Within RPBE, hcp Li (space group P63/mmc) (+5.4% shear strain between [11-20] and [1-100]) is found to have a lowest Γ-point phonon frequency excluding acoustic modes (imaginary reported as negative) of 107.6 cm⁻¹.

Within DFT-PBEsol, Sr<sub>2</sub>CuO<sub>2</sub>Br (space group R-3m) is found to have a lowest Γ-point phonon frequency excluding acoustic modes (imaginary reported as negative) of 56.36 cm⁻¹, an average electronic part of the relative permittivity of 3.903, a directionally averaged long-wavelength refractive index of 1.976 and an optical birefringence (extraordinary minus ordinary) of -0.066.

Within PET-OMat-S (machine-learned potential), ScV<sub>2</sub>N<sub>2</sub>Br (space group P-6m2) is found to have a lowest Γ-point phonon frequency excluding acoustic modes (imaginary reported as negative) of 111.5 cm⁻¹.

TiWC (space group P3m1) was studied in SevenNet-0 (machine-learned potential), where its lowest Γ-point phonon frequency excluding acoustic modes (imaginary reported as negative) equals 188.0 cm⁻¹.

ordered SnS<sub>0.5</sub>Se<sub>0.5</sub> (space group P4/mmm) (in the unit cell of Cd<sub>2</sub>SSe) was studied in DFT (LDA), where its lowest Γ-point phonon frequency excluding acoustic modes (imaginary reported as negative) equals 47.21 cm⁻¹.

ordered GaTe<sub>0.5</sub>Se<sub>0.5</sub> (space group P3m1) was studied in MACE-MPA-0+D3(BJ) (machine-learned potential), where its lowest Γ-point phonon frequency excluding acoustic modes (imaginary reported as negative) equals 23.41 cm⁻¹.

monoclinic NiP2 (space group C2/c) (+0.8% biaxial strain in the (100) plane) was studied in DFT (LDA), where its lowest Γ-point phonon frequency excluding acoustic modes (imaginary reported as negative) equals 91.90 cm⁻¹.

Within PET-OMAD-S (machine-learned potential), ordered Mg<sub>0.5</sub>Cd<sub>0.5</sub>S<sub>0.75</sub>Se<sub>0.25</sub> (space group Cmmm) is found to have a lowest Γ-point phonon frequency excluding acoustic modes (imaginary reported as negative) of 56.06 cm⁻¹.

A two-dimensional crystal of SnSSe was studied in MACE-MPA-0 (machine-learned potential), where its lowest Γ-point phonon frequency excluding acoustic modes (imaginary reported as negative) equals -52.33 cm⁻¹.

In3Ga (space group Cmmm) (at 1 GPa) was studied in PET-OMat-S (machine-learned potential), where its lowest Γ-point phonon frequency excluding acoustic modes (imaginary reported as negative) equals 31.68 cm⁻¹.

Within SevenNet-l3i5 (machine-learned potential), Fe<sub>2</sub>AuGa (space group Fm-3m) is found to have a lowest Γ-point phonon frequency excluding acoustic modes (imaginary reported as negative) of 109.0 cm⁻¹.

Cd2Hg2S3Se (space group P3m1) (+2% biaxial strain in the (10-10) plane, other dimensions held) was studied in PET-OMat-S (machine-learned potential), where its lowest Γ-point phonon frequency excluding acoustic modes (imaginary reported as negative) equals 24.32 cm⁻¹.

Within DFT-PBE, K4SbTaO6 (space group P3) (-4.5% uniaxial strain along [0001]) is found to have a lowest Γ-point phonon frequency excluding acoustic modes (imaginary reported as negative) of 59.92 cm⁻¹.

Within Tersoff (force field), GeSi7 (space group Amm2) (at 4.5 GPa) is found to have a lowest Γ-point phonon frequency excluding acoustic modes (imaginary reported as negative) of 135.3 cm⁻¹.

InBPSb (space group R3m) (external pressure of 1.5 GPa) was studied in DFT (r2SCAN), where its lowest Γ-point phonon frequency excluding acoustic modes (imaginary reported as negative) equals 67.08 cm⁻¹.

K<sub>2</sub>SbNbO<sub>6</sub> (space group P4/mmm) was studied in DFT-PBE, where its lowest Γ-point phonon frequency excluding acoustic modes (imaginary reported as negative) equals -233.9 cm⁻¹.